Simulation summary

GFN1-xTB (tight binding) predicts that In3AlGa2P6 (P31m) has a stiffness matrix element C44 of 25.11 GPa, a Poisson's ratio (Voigt–Reuss–Hill average) of 0.305, a HV (empirical estimate) of 4.779 GPa, an isotropic aggregate VP of 5.295 km s⁻¹, a speed of sound (shear waves, polycrystal) of 2.804 km s⁻¹ and an elastic Debye temperature θD of 323.7 K.